DFT (r2SCAN) gives Ca$_{6}$Se$_{3}$Te$_{2}$S in No. 12 an E$_{form}$ of -2.18 eV/atom.
DFT (r2SCAN) predicts that Sc2SbAsO6 in R3m (+1.6% biaxial strain in the (10-10) plane) has a theoretical direct gap E$_{g}$,dir of 4.387 eV.
hybrid DFT (HSE06) predicts that Rb$_{2}$NaLiZn$_{2}$Se$_{4}$ in No. 21 has a theoretical band gap E$_{g}$ of 2.55 eV.
DFT (LDA) gives Rb$_{2}$SO$_{2}$F$_{4}$ in No. 139 a cell volume per atom of 14.6 Å3/atom.
r2SCAN+SOC predicts that YRuIr in No. 74 (biaxially strained by +1.5% in the (001) plane) has a cell volume per atom of 17.9 Å3/atom.
MACE-MPA-0+D3(BJ) (machine-learned potential) gives B$_{2}$PSb in No. 160 (remark: without LO-TO splitting) a maximum zone-center phonon frequency (no LO-TO splitting) of 590 1/cm.
DFT (PBEsol) gives LaRu$_{2}$Ga$_{2}$B in No. 123 an E$_{form}$ of -0.62 eV/atom.
hybrid DFT (HSE06) predicts that KB3S5 in P1 (-2.4% uniaxial strain along [010]) has an average transverse strain of 0.414 %.
HSEsol gives full-Heusler TiFe$_{2}$Sn a lowest optical phonon frequency at Γ (imaginary shown as negative) of 249.6 1/cm.
HISS gives BaCaS2 in P63/mmc a theoretical band gap E$_{g}$ of 3.39 eV.
N12 gives Zn$_{2}$SnTe$_{4}$ in No. 82 (remark: doubtful: it includes the strain energy of another functional's geometry) an E$_{form}$ of -0.27 eV/atom.
DFT (PBEsol) predicts that Al$_{7}$P$_{4}$Sb$_{3}$ in No. 146 has a conduction-band effective mass of 0.31 m_0.